First-principles data

- L10 CuNi, under uniaxial strain of +3% in the [100] direction, other dimensions fixed: PBE strain energy 7.986 meV atom⁻¹, σ (uniaxial, tension positive) 6.694 GPa